BaMnP2S8 (space group P-3) | DFT-r2SCAN | B/G 1.27 | longitudinal speed of sound 4.73 km s⁻¹ | transverse speed of sound 2.94 km s⁻¹ | vm 3.24 km s⁻¹ | Debye temperature 346 K | minimum lattice thermal conductivity κ_min 0.76 W/m-K
holmium manganese gallium silicide (Ho3Mn3Ga2Si) (space group P-62m) | DFT-r2SCAN | shear elastic modulus 56.0 GPa | E-modulus 136 GPa | negative ratio of transverse to axial strain 0.21 | density 7.76 g/cm³ | bulk modulus under hydrostatic loading 78.5 GPa | universal elastic anisotropy index 0.52
ordered ZnSnSb1.5P0.5 (space group C2) | r2SCAN+rVV10 | effective mass of electrons 0.12 m₀
As4F18Fe (space group P21/c) | r2SCAN+U+rVV10 | B/G 1.90 | longitudinal speed of sound 2.98 km s⁻¹ | transverse speed of sound 1.65 km s⁻¹ | vm 1.84 km s⁻¹ | Debye temperature 230 K | minimum lattice thermal conductivity κ_min 0.61 W/m-K
rubidium calcium plutonium oxide (Rb4CaPu3O12) (space group Im-3m) | DFT-r2SCAN | enthalpy of formation -2.64 eV/atom
C5H9NO2PbS (space group P21) | r2SCAN+rVV10 | m*_DOS,h 8.9 m₀ | effective density of states for holes at T = 300 K 6.6e+20 cm⁻³ | splitting of the top two valence bands 0.00 eV
La-Ni-Pd compound La2NiPd (space group P21/m) | DFT-r2SCAN | 5d-projected electron count per La site in the occupied bands 2.2 | occupied La 5d band centre relative to EF -2.03 eV | 4f-projected electron count per La site in the occupied bands 0.2 | occupied La 4f band centre relative to EF -1.84 eV | 3d-projected electron count per Ni site in the occupied bands 8.9 | occupied Ni 3d band centre relative to EF -1.68 eV
Hf3AuC (space group Cmcm) | DFT-r2SCAN | bulk resistivity times mean free path along the axis where the product is largest 46.1 ×10⁻¹⁶ Ω m²
CuInHfSeS2 (space group Cmcm) | DFT-r2SCAN | electron effective mass me* along the a direction 0.34 m₀ | effective mass of electrons along the crystallographic c axis 0.58 m₀ | effective electron mass in the b direction 1.5 m₀
Ta-Nb-W compound TaNb2W (space group F-43m) | DFT-r2SCAN | volume-specific absorption cross-section σ_abs/V of a small sphere in H₂O (400–700 nm) 13 μm²/μm³ | volume-specific absorption cross-section σ_abs/V of a small sphere in H₂O (700–1350 nm) 5.0 μm²/μm³
ScRh2Sb2 (space group Pmmn) | DFT-r2SCAN | plasma frequency 3.29 eV | Fermi velocity vF (rms) 4.05 ×10⁵ m/s | figure of merit ρ0λ 19.5 ×10⁻¹⁶ Ω m² | lowest plasma frequency ωp 2.12 eV | plasma frequency along the direction where it is highest 4.11 eV | ρλ along the most favorable axis 11.9 ×10⁻¹⁶ Ω m²
Pd-Cu-Au compound PdCu2Au (space group P4/mmm) | DFT-r2SCAN | absorptive part ε2 of the interband dielectric function averaged from 800 to 2500 nm 23
BaCa2F7 (space group C2/m) | DFT-r2SCAN | B/G 1.97 | longitudinal speed of sound 5.19 km s⁻¹ | transverse speed of sound 2.86 km s⁻¹ | vm 3.18 km s⁻¹ | Debye temperature 391 K | minimum lattice thermal conductivity κ_min 1.0 W/m-K
scandium hafnium nitride (Sc5HfN5) (space group C2/m) | DFT-r2SCAN | absorptive part ε2 of the interband dielectric function averaged from 800 to 2500 nm 15
C5H9Cl5MoNO2 (space group P21) | r2SCAN+rVV10 shifted to the HSE06 gap | static refractive index n(0) 1.77 | high-frequency dielectric constant 3.13 | refractive index at a wavelength of 589 nm 1.80 | optical birefringence (λ → ∞) 0.077 | 589 nm birefringence 0.087 | Abbe number (νd) 32
sodium thallium plutonium selenide (Na3TlPu2Se6) (space group C2/m) | r2SCAN+rVV10 | effective mass of electrons 11.00 m₀
magnesium manganese telluride (Mg3MnTe4) (space group Pmn21) | r2SCAN+rVV10 | energy above the convex hull 14 meV atom⁻¹ | cohesive energy 3.27 eV/atom | density 4.03 g/cm³ | E_form (SOC) -0.890 eV/atom
As2C3N3Ti8 (space group P-3m1) | DFT-r2SCAN | average atomic basin volume of titanium from Bader analysis 8.4 Å³ | average atomic basin volume of carbon from Bader analysis 12.9 Å³ | average atomic basin volume of arsenic from Bader analysis 20.2 Å³ | average atomic basin volume of nitrogen from Bader analysis 11.9 Å³
Na2O7Si2Sn (space group P-1), 119Sn nuclear gamma resonance (NGR) spectrum | DFT-r2SCAN | δIS (Sn, rel. to CaSnO3 or SnO2) -0.19 mm/s | electric quadrupole splitting at the tin nucleus 0.19 mm/s | electric field gradient (EFG) Vzz at tin nuclei -2.17 ×10²¹ V/m² | quadrupole asymmetry parameter for tin 0.53
cesium plutonium niobium oxide (CsPuNbO6) (space group Imma) | DFT-r2SCAN | energy above the convex hull 66 meV atom⁻¹ | cohesive energy 5.73 eV/atom | density 6.05 g/cm³ | E_form (SOC) -2.737 eV/atom
Mg-Mn-Rh compound MgMn5Rh6 (space group Immm) | DFT-r2SCAN | 3d-projected electron count per Mn site in the occupied bands 5.5 | occupied Mn 3d band centre relative to EF -2.78 eV | 4d-projected electron count per Rh site in the occupied bands 8.5 | occupied Rh 4d band centre relative to EF -2.51 eV
Hf2CuSb3 (space group P-4m2), 121Sb Mössbauer spectrum | DFT-r2SCAN | average isomer shift relative to InSb 0.80 mm/s
strontium rhodium palladium arsenide (Sr3Rh2Pd2As4) (space group P-3m1) | DFT-r2SCAN | enthalpy of formation -0.95 eV/atom
Cs3FTe (space group Pm-3m) | r2SCAN+rVV10 | splitting of the top two valence bands 0.00 eV